Simulation summary

Task: estimate the transition-state theory on rev-vdW-DF2//r²SCAN+rVV10 result for the reaction Ru(EtCp)* + H2 → RuH* + EtCpH on AlN(0001), with NH2 on three in four of the top Al atoms and NH3 on the rest, carrying the product of N-H* + Ru(EtCp)2 → N-Ru(EtCp)* + EtCpH (1.00 nm² cell, gas at 10 Pa) (remark: not checked against measurements; a higher saddle may lie on the way; a structure isn't fully relaxed; the polar slab has an unscreened field; the precursor's own reaction is doubtful; the product can fall back, so it assumes a further step that takes 1 s; the reference surface relaxed to a lower form).
Answer: log10(r_net / s⁻¹) per site at 150 °C, competing reactions neglected -24.2, log10(r_net / s⁻¹) per site at 250 °C, competing reactions neglected -21.7, log10(r_net / s⁻¹) per site at 350 °C, competing reactions neglected -19.8 and log10(r_net / s⁻¹) per site at 450 °C, competing reactions neglected -16.4